{"formula": "single gas-phase pair of neutral Tc and W atoms", "case": "energies in the center-of-mass system, collision at zero impact parameter, lowest state found", "xc": "scalar-relativistic MP2", "remark": "not checked against measurements; lacks spin-orbit coupling, which matters here; far from CCSD(T), as second order isn't enough", "distance of closest approach (at 1 eV) [Å]": 1.547, "distance of closest approach (at 3 eV) [Å]": 1.528, "distance of closest approach (at 10 eV) [Å]": 1.463, "distance of closest approach (at 30 eV) [Å]": 1.334}
{"formula": "amorphous MgSiO3", "case": "reaction Si-O + H2O → Si-OH + H-O of one molecule with one Si-O bond, at one 1.6 Å bond picked for a low transition state, with the attacked Si bonded to 4 O, and the leaving O to 1 Si and 3 Mg at angles of 116°, 118° and 139° to the bond", "xc": "transition-state theory on r2SCAN+rVV10", "remark": "not checked against measurements; a learned potential made the glass; other bonds change too; includes the molecule's move from another atom, where it may react more easily; rough, as the saddle's unstable mode wasn't resolved; the attacked bond doesn't fully break; no tunnelling or back reaction", "log10 of the prefactor in s⁻¹ (including the zero-point term, 25 °C)": 13.4, "log10 of the prefactor in s⁻¹ (including the zero-point term, 400 °C)": 13.4, "log10 of the prefactor in s⁻¹ (including the zero-point term, 900 °C)": 13.4}
{"formula": "Al-doped, O-deficient tetragonal ZrO2 (P42/nmc) with Al on 6.25% of cation sites and compensating vacancies on 1.56% of O sites", "case": "film constrained in plane to the (111) net of the polar phase, biaxially strained by +2%, own lowest-energy orientation, alloy modeled by one Zr30Al2O63 SQS", "xc": "PBEsol", "remark": "the same calculation in r2SCAN+rVV10 missed its lab check; the tetragonal cell is distorted, and is tetragonal only on average", "mean static permittivity (at fixed strain)": 42.9, "static permittivity normal to the film (at fixed strain, with its fourfold axis at about 55° to the film's normal)": 33.2, "lowest principal static permittivity (at fixed strain)": 20.2, "middle principal static permittivity (at fixed strain)": 42.3, "highest principal static permittivity (at fixed strain)": 66.2}
{"formula": "bare Cu(111) surface", "case": "bis(ethylcyclopentadienyl)ruthenium adsorbed on a full inhibitor layer of hexafluoroacetylacetone (enol) (bound by Hhfac → C5HO2F6* + ½ H2; 2.7 per nm²), supercell area of 1.48 nm²", "xc": "transition-state theory on r2SCAN+rVV10", "remark": "not checked against measurements; the inhibitors move aside, over an unknown barrier; with estimated vibrations", "Arrhenius activation energy of molecular desorption (250 °C) [eV]": 0.59, "log10 of the prefactor of molecular desorption in s⁻¹ (250 °C)": 18.2, "log10 of the rate constant of molecular desorption in s⁻¹ (150 °C)": 11.2, "log10 of the rate constant of molecular desorption in s⁻¹ (250 °C)": 12.6}
{"formula": "CH3CH(CH3)NCHCHNH(ads) on NiSi(111) with Ni/Si termination", "xc": "r2SCAN+rVV10//rev-vdW-DF2", "remark": "the same calculation in rev-vdW-DF2 missed its lab check on binding energies; the surface itself rearranges", "harmonic free energy of adsorption at 10 Pa (200 °C) [eV]": -2.54, "harmonic free energy of adsorption at 10 Pa (300 °C) [eV]": -2.20, "harmonic free energy of adsorption at 10 Pa (400 °C) [eV]": -1.88}
{"formula": "Si", "case": "substitutional iron impurity, lowest-energy structure taken separately for each charge", "xc": "r²SCAN", "remark": "the spin is unsure", "relaxation volume (charge 0) [Å³]": 0.7, "slope of the formation energy with tensile biaxial strain in the (001) plane (charge 0, minimum over orientations) [meV/%]": -25, "slope of the formation energy with tensile biaxial strain in the (001) plane (charge 0, maximum over orientations) [meV/%]": 33, "slope of the formation energy with tensile strain under uniaxial stress along [110] (charge 0, minimum over orientations) [meV/%]": -12, "slope of the formation energy with tensile strain under uniaxial stress along [110] (charge 0, maximum over orientations) [meV/%]": 15}
{"formula": "an interstitial H2 molecule in amorphous Ga-Zn oxide (Ga:Zn = 5:1)", "xc": "r²SCAN", "remark": "a learned potential made the glass; not checked against measurements", "standard deviation over sites beside voids of the lowest single-hop barrier (charge 0, from H2 to one H on metal and a hydroxyl) [eV]": 0.22, "standard deviation over sites beside voids of the lowest single-hop barrier (charge 0, H2 moves to another place) [eV]": 0.48}
{"formula": "fluorine interstitial (F_i) in amorphous In-Zn oxide with In:Zn = 5:1", "case": "fluoride bridging three In atoms when the charge is -1, In–F bonds 2.18 Å, 2.21 Å and 2.23 Å long, E_F at the conduction band bottom, F chemical potential taken from ½F2", "xc": "HISS", "remark": "a learned potential made the glass; not checked against measurements; one site in one model", "formation energy (charge -1) [eV]": -3.80}
{"formula": "amorphous SiO2 film surface with an areal OH density of 4.1/nm²", "case": "reaction [CH3O3S]* + Ru(EtCp)2 → EtCp* + [CH3O3S]Ru(EtCp) (Ru(EtCp)2 = bis(ethylcyclopentadienyl)ruthenium) at a full inhibitor layer of methanesulfonic acid (bound by MeSO3H + OH* → CH3SO3* + H2O; 3.4 per nm²), less one molecule per cell,, 10 Pa gas pressure, 1.45 nm² cell", "xc": "transition-state theory on HSE06-D3(BJ)//r2SCAN+rVV10", "remark": "not checked against measurements; from a constrained structure, not a true saddle; one patch of a glass that a learned potential made; the constraint may raise the top; the slab has a lower form; with estimated vibrations", "log10 of the rate constant of the reaction from the adsorbed state in s⁻¹ (250 °C)": -28.7}
{"formula": "HfO2(-111) (monoclinic, hydroxylated, 2.3 terminal OH nm⁻² + 2.3 bridging OH nm⁻²)", "case": "F atom (bonded to W, and to Hf of the surface; one of 3 alike) of intact adsorbed WF6, 0.76 nm⁻² coverage", "xc": "HSE06 ΔSCF on r2SCAN+rVV10 geometries", "remark": "not checked against measurements", "core-level F 1s binding-energy shift (relative to F bonded to W in gaseous WF6) [eV]": -3.39}
{"formula": "TaRh2", "sg": "Pnma", "case": "at the r2SCAN equilibrium geometry, lattice constants ordered b < a < c", "xc": "LAK + Boltzmann transport with a constant mean free path", "remark": "the same calculation in r2SCAN missed its lab check", "apparent carrier density from the size of the mean Hall coefficient at 295 K [×10²² cm⁻³]": 0.660, "Hall mobility at 295 K per nm of mean free path [cm²/(V s)]": 3.87}
{"formula": "4-atom Sb cluster on the Ti(0001) surface", "case": "lowest-energy geometry found, no chemical reaction with the support", "xc": "PBEsol", "remark": "the same calculation in r2SCAN+rVV10 missed its lab check; the program warned about an electronic state; the slab's magnetism may be an artefact", "binding energy per atom against isolated adatoms (positive if bound) [eV]": -0.04, "energy to detach one atom as an isolated adatom [eV]": -0.13, "binding energy per atom against free atoms (positive if bound) [eV]": 4.80, "energy to split into adsorbed clusters of 2 and 2 atoms [eV]": -0.10}
{"formula": "bare wurtzite ZnO(10-10)", "case": "Hf atom (in C9H24HfN3; bonded to 3 N, and to 2 O of the surface) of the adsorbed product of the step Hf(NEtMe)4 → Hf(NEtMe)3* + NEtMe*, coverage 0.75 per nm²", "xc": "PBEsol ΔSCF on r2SCAN+rVV10 geometries", "remark": "its lab check passed, but had no case like this; its calibration, in a metal, may not carry over; the product may have lower forms; less sure for a transition metal in a compound", "core-level Hf 4f7/2 binding energy (from the vacuum level of the adsorbate-free surface, calibrated to one measured line) [eV]": 20.85}
{"formula": "diamond (C)", "case": "substitutional chlorine impurity, -1 charge state with 2 unpaired e⁻", "xc": "r²SCAN", "on-site force constant of Cl (softest direction) [eV/Å²]": 21.6, "on-site force constant of Cl (intermediate direction) [eV/Å²]": 25.8, "on-site force constant of Cl (stiffest direction) [eV/Å²]": 26.3}
{"formula": "GaN(10-10) with adsorbed NH2 (one per top Ga) and H (one per top N)", "case": "reaction N-H* + Hf(NMe2)4 → N-Hf(NMe2)3* + HNMe2 (first ligand exchange), surface supercell of 0.99 nm²", "xc": "r2SCAN+rVV10", "zero-point correction to the activation barrier (from the adsorbed state) [eV]": -0.08, "zero-point correction to the transition-state energy (relative to the separated reactants) [eV]": -0.09, "zero-point correction to the adsorption energy before reaction [eV]": -0.01, "zero-point correction to the reaction energy (from the separated reactants to the separated products) [eV]": 0.05}
{"formula": "reaction Ir(CH2CHCHCH2)Cp(g) + 47/2 O3(g) → Ir(s) + 9 CO2(g) + 47/2 O2(g) + 11/2 H2O(g)", "xc": "ωB97M-V with measured sublimation enthalpies", "remark": "this method missed its lab check", "reaction enthalpy at 298 K [eV]": -96.66}